LiCuSc2Se4 (I-42m), +1.8% shear strain between [100] and [001]
functional: DFT (r2SCAN)
lowest zone-center optical phonon frequency (negative if imaginary): 60.19 cm^-1
mean clamped-ion dielectric constant: 6.233
long-wavelength refractive index n_∞ averaged over polarisation directions: 2.497

Ca2RhNiZn (Imm2)
functional: DFT (PBEsol)
formation energy per atom: -0.3 eV per atom